First-principles data

Calculations on cubic PtZnSn (F4̄3m) (wavelength: 633, thickness: 10) with DFT-r2SCAN yield a least plasma energy over polarisations of 8.10 eV, a reflectance at 633 nm of 85 %, a plasmonic quality −ε1/ε2 at 633 nm of 3.08, a lightness L* of 88, a redness a* of -1 and a yellowness b* of 39.
With DFT-r2SCAN, we obtain for BaSrPt (F-43m) a least plasma energy over polarisations of 1.96 eV, a share of sunlight that a flat surface absorbs of 46 %, a plasmonic quality −ε1/ε2 at 633 nm of 1.22, a reflectance at 633 nm of 68 %, a transmittance of daylight through a film 10 nm thick of 67 % and a contrast of the reflectance between polarisations at 633 nm of 0 points.